Crystal, Case, Functional, Remark, "log10(equilibrium coverage) of the molecularly adsorbed species at 400 °C, as a fraction of sites and with reactions neglected"
"hydroxylated monoclinic ZrO2(-111), with 4.5 bridging OH per nm²", "MoCl5 adsorbed on a full inhibitor layer of acetylacetone (enol) (bound by Hacac + OH* → C5H7O2* + H2O; 3.0 per nm²), 1.33 nm² cell, gas at 10 Pa", transition-state theory on rev-vdW-DF2//r2SCAN+rVV10, "not checked against measurements; the adsorbed precursor is ionized, so this holds only at about one per cell; with estimated vibrations", -9.7